First-principles data

* Pt3Fe4Mn in Pm, (001) in-plane biaxial strain of -2%: HSE net magnetic moment 0.00 μB per atom
* FeMoSrP2 in I-4m2, parallel spins: HSE net magnetic moment 0.55 μB per atom
* GaMnWC in P-6m2: TASK net magnetic moment 0.57 μB per atom
* NiFe3 in Cmmm: rMS-RPBEl net magnetic moment 2.05 μB per atom
* Ga2CuRh4Mn in P4/mmm: GGA-PBEsol net magnetic moment 0.47 μB per atom
* PbVO3 in P21/m, spins alternating (010) planes: HSE net magnetic moment 0.00 μB per atom
* NiPd5Fe6 in Immm: GGA-PBEsol net magnetic moment 1.62 μB per atom
* TiMnCo6 in P4/mmm, +1.5% biaxial strain in the (001) plane, other dimensions held: r²SCAN (remark: doubtful) net magnetic moment 1.48 μB per atom
* CrInCs2Br6 in Fm-3m: MVS (remark: not the ground state) net magnetic moment 0.30 μB per atom
* Rh5Ir5Mn2 in Pmmm, +4.5% shear, axes [010] and [100]: TM net magnetic moment 0.34 μB per atom
* HfCr2C2 in R-3m, on the lattice of HfW2C2: MS-PBEl net magnetic moment 0.87 μB per atom
* Cu4P6N12O in I-43m: LDA net magnetic moment 0.15 μB per atom
* InZn2MnN in P4/mmm: r²SCAN net magnetic moment 0.72 μB per atom
* Pt4Fe2MoCu in P4/mmm, (001) in-plane biaxial strain of +0.75%: GGA-PBEsol net magnetic moment 0.85 μB per atom
* VSe2 in R3m, on the lattice of TaSe2: LDA net magnetic moment 0.27 μB per atom
* NiCoFe2B4 in Amm2: r²SCAN net magnetic moment 0.23 μB per atom